[DD-RSH-CAM] Ge4Se3S (space group P-1), Si on Se's site, an ordered alloy, on the 2i site with 3 Ge neighbours at a mean 2.57 Å (remark: a charge may not be stable): transition level above valence band (+4/+2) = 0.14 eV, transition level below conduction band (+4/+2) = 1.27 eV, transition level above valence band (0/-1) = 0.59 eV, transition level below conduction band (0/-1) = 0.82 eV, transition level above valence band (-1/-2) = 0.62 eV, transition level below conduction band (-1/-2) = 0.79 eV
[DFT-HSE06] Al1 Ga3 P4 (space group P4̄3m), Fe-on-Ga substitution (Fe_Ga), an ordered alloy (remark: less sure for a partly filled d or f shell; this method missed its lab check): transition level above valence band (0/-1) = 0.77 eV, transition level below conduction band (0/-1) = 1.52 eV
[DFT-r2SCAN] extra iridium atom in phosphosilicate glass with a 1:8 P-to-Si ratio, mean over cells' lowest sites (remark: not checked against measurements; the glass is a bond-switching model; inside a band): transition level above valence band (+3/+2) = -0.54 eV
[DFT-r2SCAN] α-quartz SiO2 (space group P3221), Tc on Si's site, net spin 3 μB at charge -2 and 4 μB at charge -3, in a metastable form at charge -2 (remark: an unsure charge correction; this method missed its lab check): transition level above valence band (-2/-3) = 6.50 eV, transition level below conduction band (-2/-3) = 0.11 eV
[rev-vdW-DF2] an adatom of F on free-standing monolayer 2H-WTe2 (remark: such values missed their lab check): transition level above valence band (+1/-1) = 0.22 eV, transition level below conduction band (+1/-1) = 0.88 eV, transition level relative to the vacuum level (+1/-1) = -4.68 eV
[r²SCAN+rVV10 with HSE06 band edges] stibnite (antimony(III) sulfide), Ni interstitial (Niᵢ) (remark: a lower state may be missing; less sure for a partly filled d or f shell): transition level above valence band (+1/0) = 0.94 eV, transition level below conduction band (+1/0) = 0.89 eV, transition level above valence band (0/-2) = 1.28 eV, transition level below conduction band (0/-2) = 0.54 eV
[r²SCAN with HSE06 band edges] orthorhombic lead zirconium oxide, As-on-O substitution (As_O), on the 4e site with 2 Zr + 2 Pb neighbours at a mean 2.33 Å (remark: the host's gap is unsure; this method missed its lab check): transition level above valence band (+5/+4) = 1.88 eV, transition level below conduction band (+5/+4) = 1.98 eV
[DFT-HSE06] cubic scandium(III) oxide, Si-on-O substitution (Si_O) (remark: a charge may not be stable; the host's gap may be too narrow): transition level above valence band (0/-1) = 4.88 eV, transition level below conduction band (0/-1) = 0.84 eV, transition level above valence band (-1/-2) = 4.92 eV, transition level below conduction band (-1/-2) = 0.79 eV
[DFT-r2SCAN] β-gallia, Be–Li defect pair (Be_Ga–Li_Ga), in its lowest form at each charge (remark: its two charges lie on unlike sites or axes; not checked against measurements): transition level above valence band (0/-1) = 0.59 eV, pressure coefficient of the transition level's height above the valence band (0/-1) = 8 meV/GPa, pressure coefficient of the transition level's depth below the conduction band (0/-1) = 37 meV/GPa
[DFT-r2SCAN] baddeleyite-type hafnium dioxide, Si–W defect pair (Si_Hf–W_Hf), net spin 2 μB at charge -2 and 1 μB at charge -3, in a metastable form at charge -2 (remark: the pair isn't bound at some charges; one charge would lose its carrier to a band; this method missed its lab check): transition level above valence band (-2/-3) = 4.62 eV, transition level below conduction band (-2/-3) = -0.04 eV
[DD-RSH-CAM] cubic yttrium(III) oxide, B interstitial (Bᵢ) (remark: a lower state may be missing; the host's gap may be too wide; this method missed its lab check): transition level above valence band (0/-2) = 6.10 eV, transition level below conduction band (0/-2) = 0.98 eV
[r²SCAN with HSE06 band edges] zinc-blende ZnS, Rh-on-Zn substitution (Rh_Zn) (remark: less sure for a partly filled d or f shell; the host's gap may be too narrow): transition level above valence band (+1/0) = 0.72 eV, transition level below conduction band (+1/0) = 2.65 eV, transition level above valence band (0/-1) = 2.39 eV, transition level below conduction band (0/-1) = 0.98 eV
[r²SCAN with HSE06 band edges + a polaron self-interaction correction] rhombohedral barium titanium oxide (space group R3m), Bi-on-Ba substitution (Bi_Ba) (remark: spin-orbit coupling matters here, and is left out; the host's gap is unsure): transition level above valence band (+1/0) = 3.48 eV, transition level below conduction band (+1/0) = 0.48 eV
[DD-r²SCAN] α-aluminium oxide, Mg–Si defect pair (Mg_Al–Si_Al), in its lowest form at each charge (remark: its two charges lie on unlike sites or axes; not checked against measurements): transition level above valence band (+1/0) = 1.34 eV, pressure coefficient of the transition level's height above the valence band (+1/0) = -12 meV/GPa, pressure coefficient of the transition level's depth below the conduction band (+1/0) = 62 meV/GPa
[DFT-r2SCAN] extra Ta atom in OSG (SiCOH) in which one quarter of the bridges are CH₂, mean over cells' lowest sites (remark: not checked against measurements; the glass is a bond-switching model): transition level above valence band (+3/+2) = 0.17 eV, transition level above valence band (+2/+1) = 0.82 eV, transition level above valence band (+1/0) = 2.66 eV
[DD-r²SCAN] aluminum arsenide (AlAs), Mn-on-Al substitution (Mn_Al), in its lowest form at each charge (remark: not checked against measurements): transition level above valence band (0/-1) = 0.48 eV, pressure coefficient of the transition level's height above the valence band (0/-1) = 11 meV/GPa, pressure coefficient of the transition level's depth below the conduction band (0/-1) = -30 meV/GPa
[dielectric-dependent range-separated hybrid r²SCAN] free-standing 1T-SnS₂ monolayer with one Sn atom replaced by vanadium (remark: such values missed their lab check): transition level above valence band (+1/0) = 1.43 eV, transition level below conduction band (+1/0) = 2.15 eV, transition level relative to the vacuum level (+1/0) = -6.59 eV, transition level above valence band (0/-1) = 1.66 eV, transition level below conduction band (0/-1) = 1.93 eV, transition level relative to the vacuum level (0/-1) = -6.37 eV
[DFT-HSE06] hexagonal La2O3 (space group P-3m1), interstitial Ta (remark: a lower state may be missing; spin-orbit coupling matters here, and is left out; less sure for a partly filled d or f shell; r2SCAN misplaces the host's 4f levels; the host's gap may be too narrow; this method missed its lab check): transition level above valence band (0/-1) = 4.73 eV, transition level below conduction band (0/-1) = 0.50 eV
[DD-RSH-CAM + a hydrogenic model with r²SCAN's band mass] rock-salt PbSe (space group Fm-3m), interstitial Ag (remark: a lower state may be missing; spin-orbit coupling matters here, and is left out; less sure for a partly filled d or f shell; this method missed its lab check): transition level above valence band (+1/0) = 0.54 eV, transition level below conduction band (+1/0) = 0.00 eV
[PBEsol on r²SCAN geometries] an extra Ge atom in amorphous SiOₓ with x = 1.5, mean over cells' lowest sites (remark: not checked against measurements; the glass is a bond-switching model; charge or spin leaves the guest in some cells; inside a band): transition level above valence band (+2/+1) = -0.38 eV
[DD-r²SCAN] indium(III) phosphide (InP), native P interstitial (Pᵢ), net spin 0 μB at charge +3 and 1 μB at charge +2 (remark: one charge is never the lowest (negative U)): transition level above valence band (+3/+2) = 0.19 eV, transition level below conduction band (+3/+2) = 1.29 eV
[DFT-HSE06] Mg1 Se2 Zn1 (space group P4̄m2), Mn interstitial (Mnᵢ), an ordered alloy (remark: a lower state may be missing; less sure for a partly filled d or f shell; the host's gap may be too narrow; this method missed its lab check): transition level above valence band (+2/+1) = 2.15 eV, transition level below conduction band (+2/+1) = 0.79 eV
[DFT-HSE06] rutile GeO2 (space group P42/mnm), Nb on Ge's site (remark: less sure for a partly filled d or f shell; the host's gap may be too narrow; this method missed its lab check): transition level above valence band (+1/0) = 2.88 eV, transition level below conduction band (+1/0) = 0.89 eV
[DFT-r2SCAN] interstitial O in amorphous In-Zn oxide (In:Zn = 2:1), at a site where it rests at charge 0 as a peroxide ion, with O bonded to In at 2.16 Å, In at 2.36 Å, In at 2.43 Å, In at 2.57 Å, and O bonded to In at 2.20 Å, In at 2.31 Å (remark: a learned potential made the glass; not checked against measurements, and a related check on crystals missed; one site in one model; includes a lasting rearrangement of the glass): transition level above valence band (0/-2) = 0.30 eV
[DFT-HSE06] Fe_Te in free-standing monolayer 2H-MoTe₂ (remark: such values missed their lab check): transition level above valence band (+1/0) = 0.41 eV, transition level below conduction band (+1/0) = 1.15 eV, transition level relative to the vacuum level (+1/0) = -4.80 eV, transition level above valence band (0/-1) = 1.04 eV, transition level below conduction band (0/-1) = 0.53 eV, transition level relative to the vacuum level (0/-1) = -4.18 eV
[PBEsol on r²SCAN geometries] Fe_i in CDO (SiCOH), CH3/Si = 2/3, mean over cells' lowest sites (remark: not checked against measurements; the glass is a bond-switching model; an electronic state is unsure): transition level above valence band (+2/+1) = 1.67 eV, transition level above valence band (+1/0) = 3.32 eV
[G0W0 from r²SCAN + r²SCAN relaxation energies] carbon (C) (space group Fd3̄m), Zn interstitial (Znᵢ) (remark: a lower state may be missing; not converged with the cell's size; a charge may not be stable; the host's gap may be too narrow; not checked against measurements): transition level above valence band (-1/-2) = 5.34 eV
[DD-RSH-CAM] Aurivillius-phase SBT (space group Cmc2₁), Ca-on-Bi substitution (Ca_Bi) (remark: set by a bond between the host's own atoms, which hardly bind the guest; this method missed its lab check): transition level above valence band (+1/-1) = 1.43 eV, transition level below conduction band (+1/-1) = 3.00 eV
[r²SCAN with HSE06 band edges + a polaron self-interaction correction] HZO (HfZrO₄) (space group P2₁), Be-on-Zr substitution (Be_Zr), an ordered alloy (remark: a charge may not be stable; the host's gap may be too narrow; the carriers probably lie mostly on the host's atoms): transition level above valence band (0/-1) = 1.17 eV, transition level below conduction band (0/-1) = 4.53 eV, transition level above valence band (-1/-2) = 1.19 eV, transition level below conduction band (-1/-2) = 4.52 eV
[DD-RSH-CAM] Al4Sb3As (space group P-43m), interstitial Pt, an ordered alloy (remark: a lower state may be missing; spin-orbit coupling matters here, and is left out; less sure for a partly filled d or f shell; a charge may not be stable; this method missed its lab check): transition level above valence band (+1/0) = 0.10 eV, transition level below conduction band (+1/0) = 1.37 eV
[r²SCAN+rVV10 with HSE06 band edges] α-bismuth(III) telluride, Ni-on-Bi substitution (Ni_Bi) (remark: spin-orbit coupling matters here, and is left out; less sure for a partly filled d or f shell; a charge may not be stable; this method missed its lab check): transition level above valence band (+1/0) = 0.04 eV, transition level below conduction band (+1/0) = 0.80 eV, transition level above valence band (0/-1) = 0.11 eV, transition level below conduction band (0/-1) = 0.73 eV
[DFT-HSE06] β-silicon nitride, Mg–Ti defect pair (Mg_Si–Ti_Si), net spin 1 μB at charge +1 and 0 μB at charge 0: transition level above valence band (+1/0) = 0.16 eV, transition level below conduction band (+1/0) = 5.60 eV